Simulation summary

| compound | space group | functional | volume [Å³/atom] |
|---|---|---|---|
| Ga2Ir3Sr | P6/mmm | SCAN+rVV10 | 17.0 |